First-principles data

Compound & Symmetry & Case & Method & Remark & Result \\
\hline
single Co adatom on one pseudomorphic layer of Pt grown on Ir(111) & - & - & transition-state theory on PBEsol with r2SCAN+rVV10's prefactor & not checked against measurements; the added element's arrangement is assumed; only a scale, as the barrier is under 3 kT & rate per path of hopping in the easiest direction (400 °C) 8.4e+10 s⁻¹ \\
interstitial Cl in amorphous In-Ga-Zn oxide (In:Ga:Zn = 2:1:2) & - & - & HSE06 (relaxed in HSE06) & a learned potential made the glass; not checked against measurements; a lower hop is often missed; one hop doesn't show how mobile it is & standard deviation over sites of the lowest single-hop barrier (charge -1, Cl moves to another place) 0.38 eV \\
barium-doped Hf0.75Zr0.25O2 in the polar Pca2_1 phase, Ba on 6.25% of cation sites with compensating V_O on 3.12% of O sites & - & 0 GPa, one Hf23Zr7Ba2O62 quasirandom supercell, spatially uniform +P to −P switching, cross-plane oxygen motion through Pbcm & HSE06 on r2SCAN+rVV10 geometries & not checked against measurements & switching barrier 152.3 meV per formula unit \\
a-In–Ga–Zn–O with cation ratio In:Ga:Zn = 1:4:1 & - & Ga atom (bonded to 5 O; 3.88 Å from the defect) at interstitial H (charge -1; as H on metal; nearest metals Ga at 1.7 Å, Zn at 1.8 Å, Ga at 2.8 Å, Ga at 3.0 Å and Ga at 3.1 Å) & r2SCAN & such values missed their lab check; a learned potential made the glass; usually not the lowest form at this charge & quadrupole coupling C_Q of ⁷¹Ga -17.7 MHz; field-gradient asymmetry η 0.70 \\
α-cristobalite SiO2(101) with 4.9 × 10¹⁴ NH2 cm⁻² & - & etch step (*O)3Si(NH2) + HF(g) → (*O)3SiF + NH3(g) (HF replacing NH2), 1.63 nm² surface cell & HSE06-D3(BJ)//r2SCAN+rVV10 & the surface is metastable, as it has a lower form & calculated gap of the thin slab with its surface states (before the step) 6.05 eV; highest occupied level of the slab (before the step, relative to vacuum) -6.70 eV; lowest unoccupied level of the slab (before the step, relative to vacuum) -0.64 eV; calculated gap of the thin slab with its surface states (after the step, with any gaseous product gone) 5.90 eV; highest occupied level of the slab (after the step, with any gaseous product gone, relative to vacuum) -6.74 eV; lowest unoccupied level of the slab (after the step, with any gaseous product gone, relative to vacuum) -0.84 eV \\
VSi2 & P6222 & He trapped at a vacancy of Si, He next to 7 Si and 5 V & RPBE on rescaled r2SCAN geometries & not checked against measurements & binding energy of interstitial He to the vacancy (positive if they attract, without zero-point energy) 3.11 eV; binding energy of interstitial He to the vacancy (positive if they attract, with zero-point energy from r2SCAN) 3.15 eV \\
bare GaAs (110) substrate & - & surface Ga atom (bonded to 3 As, and to O of the adsorbate; 0.5 Å below the adsorbate-free surface's top heavy atom; one of 2 alike) beside intact adsorbed Si(OEt)4, surface concentration Γ = 0.74 nm⁻² & r2SCAN+rVV10 & - & shortest bond length Ga-As 2.41 Å; longest bond length Ga-As 2.46 Å; bond length Ga-O (to the adsorbate) 2.18 Å \\
rutile TiO2 & P4_2/mnm, No. 136 & Co_Ti center, charge +2, spin 3/2, about Cs symmetry, nucleus: Ti with 6 O at 1.82 to 2.17 Å, 2.17 Å from the atom with the most spin & DD-PBE0 on HSE06 geometries & hardly checked against measurements for such a metal; a lower, rearranged state exists & isotropic ⁴⁷Ti hyperfine coupling a 1.55 MHz; axial ⁴⁷Ti hyperfine coupling b (A∥ = a + 2b) -0.07 MHz \\
M-phase (P21/c) HfO2 (-111) film with 6 layers of metal ions and vacuum on both sides & - & with 2 H2O taken up on each face, doped with 1 Ti for Hf per 44 Å² cell, dopants in the second cation layer & r2SCAN+rVV10 & not checked against measurements & mean effective coordination number of Ti 6.0; mean bond length of Ti 2.017 Å; mean Bader charge of Ti 2.35 e; mean change in the bond vectors far from the dopants 0.01 Å \\
amorphous ternary oxide containing gallium and zinc in a mole ratio of 1 to 5 & - & O atom (bonded to 4 Zn; 2.77 Å from the defect) at an O vacancy holding one H (charge +1; as H on metal; the missing O was bonded to 4 Zn; nearest metals Zn at 1.9 Å, Zn at 2.0 Å, Zn at 2.0 Å, Zn at 2.4 Å and Zn at 3.1 Å) & LAK on r2SCAN geometries & such values missed their lab check; a learned potential made the glass & quadrupole coupling C_Q of ¹⁷O -2.60 MHz \\
a-In–Ga–Zn–O with cation ratio In:Ga:Zn = 1:2:1 & - & O atom (bonded to 2 In and 1 Ga; 3.50 Å from the defect) at interstitial H (charge +1; as a hydroxyl; nearest metals Ga at 2.5 Å, Ga at 2.5 Å, Zn at 2.9 Å, In at 3.0 Å and In at 4.0 Å) & HSE06 on r2SCAN geometries & such values missed their lab check; a learned potential made the glass; includes a lasting rearrangement of the glass & quadrupole coupling C_Q of ¹⁷O 5.92 MHz \\
the aqueous cleavage of the Si-O bond of Si(CH2CH2CF3)(OH)2-OSiH3 (a cluster model of a low-k film or a silane's monolayer) by water & - & 3 further explicit waters, in pure water, associative path & B3LYP-D4/C-PCM & this method missed its lab check & Gibbs energy rise at 25 °C (between the two points that set ωB97M-V's barrier) 110.2 kJ/mol \\
rhombohedral perovskite LaAlO3 & - & (N_O + Mg_Al) complex, charge +2, atom: Mg with 5 O at 1.93 to 1.99 Å, part of the defect & r2SCAN ΔSCF & such values missed their lab check, which had only other elements; the frozen core may make Mg's shifts 10 to 20% too large & core-level Mg 2p binding-energy shift (relative to Mg on Al's site at charge -1) 0.77 eV; initial-state part of the Mg 2p shift (relative to Mg on Al's site at charge -1) 0.76 eV; final-state (screening) part of the Mg 2p shift (relative to Mg on Al's site at charge -1) 0.01 eV \\
a-In–Ga–Zn–O with cation ratio In:Ga:Zn = 5:1:3 & - & H atom (neighbours Zn at 1.62 Å (which has 3 O), Zn at 1.68 Å (3 O); nearest O at 2.51 and 2.55 Å) at an O vacancy holding one H (charge 0; as H on metal; the missing O was bonded to 1 Ga and 2 Zn; nearest metals Zn at 1.6 Å, Zn at 2.0 Å, Ga at 2.3 Å, In at 3.1 Å and Ga at 3.4 Å) & r2SCAN & a learned potential made the glass; it may ionize in a larger cell; this form is never the stable one in HSE06 & net s spin on the atom (in its PAW sphere) 0.003 electrons \\
baddeleyite (ZrO2) & - & Se_O center, at the O site with 3 Zr neighbors (average distance 2.09 Å), spin moment 0 μB in the +2 charge state and 1 μB in the +1 charge state, with the +2 charge state in a metastable structure & DD-r2SCAN & it has rearranged away from the named sites; one charge is never the lowest (negative U) & mass-weighted displacement ΔQ between the charge states (+2/+1) 4.64 amu^½ Å; largest displacement of an atom between the charge states (+2/+1) 0.39 Å \\
bond scission in SiI3* yielding SiI2* + I* on hexagonal MoSi2(10-11) terminated by Si atoms & - & - & rev-vdW-DF2 & not checked against measurements; the surface itself rearranges; an adsorbate has partly split & reaction energy (each species adsorbed separately) -0.72 eV \\
amorphous Ga2O3 & - & O atom (bonded to 3 Ga at 1.80 to 2.15 Å), defect-free, quenched sample 6 & r2SCAN & such values missed their lab check; a learned potential made the glass & quadrupole coupling C_Q of ¹⁷O 5.17 MHz; field-gradient asymmetry η 0.72 \\
SiH3CH3(ads) → CH3(ads) + SiH3(ads) on Si-terminated TiSi2(111) (C54 phase) precovered with 10.3×10¹⁴ Cl atoms/cm² & - & surface cell area 1.36 nm² & rev-vdW-DF2 & this method missed its lab check on clean surfaces' barriers; the layer has a lower arrangement that the search missed; the barrier may be too high, as the path starts above the reactants' lowest state; the surface itself rearranges; counts from the reactant's rearranged layer; the top may be too high, as its layer is in a higher form than the reactant's; may include a further rebuilding of the surface; it binds differently on the clean surface & energy of the transition state less that on the clean surface, both relative to the gas 2.10 eV \\
hydroxylated h-La2O3(0001) with 10.0 OH/nm² & - & reaction O-H* + O-AlMe(OiPr)* → (O)2Al(OiPr)* + CH4 (later ligand exchange; following O-H* + AlMe2(OiPr) → O-AlMe(OiPr)* + CH4; the grafted Al is bonded to one O and one OH of the surface), 1.20 nm² surface cell & ωB97M-V//r2SCAN+rVV10 & not checked against measurements; may be largely strain & reaction energy (to the separated products) 0.15 eV; reaction energy (to the adsorbed products, before desorption) -0.05 eV; desorption energy of the gaseous product 0.20 eV \\
amorphous In-Ga oxide (In:Ga = 1:1) & - & Ga atom (bonded to 5 O; 2.36 Å from the defect) at an O vacancy holding two H (charge +2; as one H on metal and a hydroxyl; the missing O was bonded to 3 Ga; nearest metals Ga at 1.9 Å, Ga at 2.0 Å, Ga at 2.4 Å, In at 3.3 Å and Ga at 3.3 Å) & r2SCAN & not checked against measurements; a learned potential made the glass; without the cell's charged background, about 0.2 eV higher per unit of positive charge; with the core hole its sign may differ & initial-state Ga 1s binding-energy shift (relative to its element's mean in the defect-free film) 0.20 eV; initial-state Ga 1s binding-energy shift (relative to the same atom without the defect) 0.22 eV \\
(110) surface of tungsten with a 2×1 superstructure of oxygen in threefold hollows at half-monolayer coverage & - & N atom (in C6H14N; bonded to 2 C, and to 2 W of the surface) of the adsorbed product of the step SiH3(NiPr2) → SiH3* + NiPr2*, surface concentration Γ = 0.88 nm⁻² & PBEsol ΔSCF on r2SCAN+rVV10 geometries & not checked against measurements; the product may have lower forms & core-level N 1s binding-energy shift (relative to N bonded to 2 C and Si in gaseous SiH3(NiPr2), after adding the adsorbate-free surface's work function) -0.48 eV \\
alpha-Al2O3 & R-3c & C on Al's site next to Y on Al's site, charge -1, atom: O with 1 C at 1.47 Å, 2 Al at 1.91 to 2.10 Å and 1 Y at 2.24 Å, 1.5 Å from the defect & HSE06 ΔSCF on r2SCAN geometries & such values missed their lab check & core-level O 1s binding-energy shift (relative to the perfect crystal) 0.60 eV \\
amorphous In-Zn oxide (In:Zn = 1:3) & - & 12 O atoms (those within 4 Å of the defect) at interstitial H (charge -1; as H on metal; nearest metals Zn at 1.6 Å, Zn at 1.7 Å, Zn at 2.8 Å, Zn at 3.1 Å and Zn at 3.2 Å) & r2SCAN & not checked against measurements; a learned potential made the glass; usually not the lowest form at this charge; includes a lasting rearrangement of the glass; without the cell's charged background, about 0.2 eV higher per unit of positive charge & mean initial-state O 1s binding-energy shift (relative to the same atoms without the defect) -0.06 eV \\
wurtzite-structure GaN containing 25 at.% beryllium and 25 at.% zirconium relative to total cations & - & unstressed single-domain crystal, disorder represented by a single Ga24Be12Zr12N48 quasirandom cell & r2SCAN & the same calculation in r2SCAN+rVV10 missed its lab check & piezoelectric constant d33 9.9 pm/V; piezoelectric constant d31 -3.5 pm/V; piezoelectric constant d15 -0.5 pm/V; piezoelectric constant d33,f of a clamped film (along c) 6.84 pm/V \\